{"compound": "perovskite SrHfO3 with 4 Ca for Sr in 8 formula units", "system": "one quasi-random cell, stress-free, space group Pm, pseudocubic axes a ≤ b ≤ c", "method": "DFT (LDA)", "remark": "the same calculation in r2SCAN+rVV10 missed its lab check; the perovskite cell's tilts and polarity may come from its cation order", "polar soft-mode frequency ωSM along c [cm⁻¹]": 190, "fraction of the c-axis ionic permittivity due to the soft mode": 0.10}